Simulation summary

gaseous CoF(iPr-amd)⁺ (quintet, cation of: (N,N'-diisopropylacetamidinato)fluorocobalt) was studied in ωB97X-D3(BJ) (remark: a ground state's spin is unsure), where its Co-F distance equals 1.741 Å, its Co-N distance (center to ligand) equals 2.038 Å, its F-Co-N angle equals 143 degrees and its N-Co-N angle equals 64 degrees.